Simulation summary

## CaSnO3 in Cmcm, (110) surface, 6.0 Å film
DFT (PBEsol) results
calculated Eg: 1.7 eV
experiment: bulk CaSnO3 (perovskite, Pnma): optical gap 4.44 eV

## ScSeCl in Pmmn
HSE06+D3 results
calculated Eg: 2.4 eV